diffusion of Si along the Σ9 (221)[1-10] symmetric tilt grain boundary of fcc Rh was studied in r²SCAN (remark: this method missed its lab check), where its ΔE for moving the solute from its most stable bulk Rh site to the segregation site (negative = downhill) equals -0.55 eV.